Computed values

r2SCAN predicts that Ag2ScGaS4 (space group I-4) has a constant-volume specific heat (Cv, 298 K) of 0.397 J/(g K).

r2SCAN gives Y2CrO6 (yttrium chromium oxide) (space group C2/c) a constant-volume specific heat (Cv, 298 K) of 0.521 J/(g K).

r2SCAN predicts that Mg2RuH4 (magnesium ruthenium hydride) (space group Cmcm) has a constant-volume specific heat (Cv, 298 K) of 0.631 J/(g K).

r2SCAN gives chalcopyrite beryllium silicon nitride a constant-volume specific heat (Cv, 298 K) of 0.764 J/(g K).

r2SCAN+rVV10 gives copper(II) chloroaluminate (space group P2_1/c) a constant-volume specific heat (Cv, 298 K) of 0.610 J/(g K).

r2SCAN+rVV10 predicts that ZnInAlTe4 (zinc indium aluminum telluride) (space group I-4) has a constant-volume specific heat (Cv, 298 K) of 0.232 J/(g K).

r2SCAN gives MgRhF6 (magnesium rhodium fluoride) (space group R-3) a constant-volume specific heat (Cv, 298 K) of 0.671 J/(g K).

r2SCAN+U predicts that sarcopside-type cobalt orthophosphate has a constant-volume specific heat (Cv, 298 K) of 0.600 J/(g K).

r2SCAN predicts that BaSiO3 (space group P212121) has a constant-volume specific heat (Cv, 298 K) of 0.414 J/(g K).

r2SCAN+U predicts that NiMoF6 (space group R-3) has a constant-volume specific heat (Cv, 298 K) of 0.619 J/(g K).

r2SCAN+rVV10 gives Sr2VS4 (strontium vanadium sulfide) (space group Pnn2) a constant-volume specific heat (Cv, 298 K) of 0.449 J/(g K).

r2SCAN+rVV10 gives BaSrMgAsP (space group Cmc21) a constant-volume specific heat (Cv, 298 K) of 0.332 J/(g K).

r2SCAN predicts that O-form phosphorus(V) oxide has a constant-volume specific heat (Cv, 298 K) of 0.730 J/(g K).

r2SCAN gives Pb8Zn(BO3)6 (space group R-3) a constant-volume specific heat (Cv, 298 K) of 0.281 J/(g K).

r2SCAN predicts that Mn(N2H4)(SO4) (space group Pccn) has a constant-volume specific heat (Cv, 298 K) of 0.830 J/(g K).

r2SCAN predicts that MgAl2O4 (space group P3m1) has a constant-volume specific heat (Cv, 298 K) of 0.805 J/(g K).

r2SCAN+rVV10 predicts that Ba6Te5S (space group C2/m) has a constant-volume specific heat (Cv, 298 K) of 0.197 J/(g K).

r2SCAN+rVV10 predicts that SrSnTe2 (strontium tin telluride) (space group R-3m) has a constant-volume specific heat (Cv, 298 K) of 0.213 J/(g K).

r2SCAN+rVV10 gives beta-tellurium(IV) oxide (space group Pbca) a constant-volume specific heat (Cv, 298 K) of 0.369 J/(g K).

r2SCAN+U gives MgMn(CO3)2 (space group R-3) a constant-volume specific heat (Cv, 298 K) of 0.766 J/(g K).

r2SCAN+rVV10 gives Cu3(SeO3)2F2 (space group C2/m) a constant-volume specific heat (Cv, 298 K) of 0.527 J/(g K).

r2SCAN+rVV10 predicts that BaAg2GeSe2S2 (space group C2) has a constant-volume specific heat (Cv, 298 K) of 0.291 J/(g K).

r2SCAN gives orthorhombic MgSiN2 (space group Pna21) a constant-volume specific heat (Cv, 298 K) of 0.748 J/(g K).

r2SCAN gives Li2Mg2Si4O11 (space group P-1) a constant-volume specific heat (Cv, 298 K) of 0.879 J/(g K).

r2SCAN+rVV10 gives C8H4N2O2 (space group P2_1/c) a constant-volume specific heat (Cv, 298 K) of 0.931 J/(g K).

r2SCAN predicts that Na4TlIn3O8 (space group R-3m) has a constant-volume specific heat (Cv, 298 K) of 0.437 J/(g K).

r2SCAN+rVV10 predicts that ZrSnF6 (zirconium tin fluoride) (space group P2/c) has a constant-volume specific heat (Cv, 298 K) of 0.529 J/(g K).

r2SCAN predicts that Cu2ZnSnSeS3 (space group P1) has a constant-volume specific heat (Cv, 298 K) of 0.379 J/(g K).

r2SCAN gives intermetallic HfAuGa (space group F-43m) a constant-volume specific heat (Cv, 298 K) of 0.162 J/(g K).

r2SCAN+rVV10 predicts that RbAgThSe3 (rubidium silver thorium selenide) (space group Cmcm) has a constant-volume specific heat (Cv, 298 K) of 0.220 J/(g K).

r2SCAN gives BiTiSbO6 (space group P312) a constant-volume specific heat (Cv, 298 K) of 0.361 J/(g K).

r2SCAN predicts that Sr4MgSi2N6 (space group Fddd) has a constant-volume specific heat (Cv, 298 K) of 0.472 J/(g K).